NdNiSb2 in P4/nmm by DFT (PBEsol) => net spin moment 0.84 μB per atom